Simulation summary

Formula & Symmetry & Theory & Volume [Å³ per atom] \\
\hline
MgZnO2 & P4/mmm & vdW-DF-cx & 9.8 \\